Calculated properties

According to r2SCAN meta-GGA, substitutional Ge on the Si site (Ge_Si) in Y2Pd5Si2 (space group P4/mmm) (1/8 substitution) has a substitution energy of 0.43 eV. At the r2SCAN+SOC level, substitutional P on the Te site (P_Te) (next to 2 Cu) in YCuTe2 (space group P2/m) (1/16 substitution) (remark: doubtful: it includes the strain energy of another functional's geometry) shows a substitution energy of 0.56 eV. At the r2SCAN+rVV10 level, W substituting for Cr in CrAl3 (space group I4/mmm) (1 in 8) shows a substitution energy of 0.30 eV. At the r2SCAN meta-GGA level, substitutional Te on the Se site (Te_Se) (5-fold site) in IrIn6Se2S (space group P1) (1/6 substitution) shows a substitution energy of 0.42 eV.